Formula	Theory	Remark	E_b for penetration through the sheet, from the landing site [eV]
single Nb atom on freestanding graphene with a V3 defect	rev-vdW-DF2 on r²SCAN+rVV10 geometries	not checked against measurements; leaving the opening costs more	0.01
one zirconium atom on an unsupported 1H-MoS₂ monolayer with a pair of sulfur vacancies stacked directly above one another in the two faces	RPBE on r²SCAN+rVV10 geometries	not checked against measurements	4.29
single Al atom on freestanding pristine monolayer 1T-HfS₂	rev-vdW-DF2 on r²SCAN+rVV10 geometries	not checked against measurements; may not be converged	3.40
free-standing monolayer 1H-MoS₂ with one Nb_Mo substitutional defect and one adsorbed Pd atom	HSE06+rVV10 on r²SCAN+rVV10 geometries	not checked against measurements	4.89
one Y atom on free-standing monolayer h-BN with a six-atom hole (one ring) whose 6 rim atoms each carry one H	RPBE on r²SCAN+rVV10 geometries	not checked against measurements; assumes that the spin changes freely	0.61
single Ga atom on freestanding pristine monolayer 1T-HfSe₂	rev-vdW-DF2 on r²SCAN+rVV10 geometries	not checked against measurements; may not be converged	3.27
single Re atom on freestanding graphene with a V3 defect	rev-vdW-DF2 on r²SCAN+rVV10 geometries	not checked against measurements; leaving the opening costs more	0.36
one Mo atom on free-standing monolayer 1H-MoS2 with Nb in place of one Mo	RPBE on r²SCAN+rVV10 geometries	not checked against measurements; a trap on the path costs more to leave; assumes that the spin changes freely	2.88